DFT (PBEsol) gives the band of the Si-O stretch of OH bonded to Si (mixed with the motion of the slab's own bonds; the higher in wavenumber of 2 such; 2 modes per cell) at the reacting site after the step O-SiMe3* + AlMe3 → O-AlMe2* + SiMe4 (earlier: SiMe3(NMe2) binds at O-H and loses NMe2 as HNMe2) on OH-terminated α-cristobalite SiO2(101) with 4.9 single Si-OH groups per nm² (1.6 nm² cell) (remark: not checked against measurements; the product may have lower forms) an infrared intensity (per cell, field normal to the surface) of 13 km/mol.